Simulation summary

We ran GFN1-xTB (tight binding) on 6H-SiC [P63mc] (started as P63mc (form 1)) and found that its ΔE (vs. P3m1 phase) is 2.01 meV atom⁻¹.